DFT results

At the r2SCAN+U level, spinel Cr$_{2}$CoO$_{4}$ in #227 shows a lowest zone-centre optical mode frequency of 198 1/cm. According to r²SCAN, CoLi$_{2}$N in #71 has a lowest zone-centre optical mode frequency of 258 1/cm and a maximum zone-center phonon frequency without the nonanalytic correction of 901 1/cm.